Simulation summary

Crystal  Space group  Functional  Remark  Formation energy per atom [eV/atom]
WCu4  I4/m  HSE  doubtful: it includes the strain energy of another functional's geometry  0.52
LaAlBi2  P6/mmm  MACE-MPA-0 (machine-learned potential)  -  -0.50
Mg2Zn6S5Se3  P3m1  GGA-PBEsol  -  -0.88
Ta3Mn2Pd  P4/mmm  WC  doubtful: it includes the strain energy of another functional's geometry  -0.23
SnSi6C3Ge4  Cm  GGA-PBEsol  -  0.16
CrNiCo4Al2  R-3m  HSE  doubtful  -0.24
Ir3RhAl4  P2/m  r²SCAN  -  -0.89
Mn3STe2  P3m1  GGA-PBEsol  -  0.01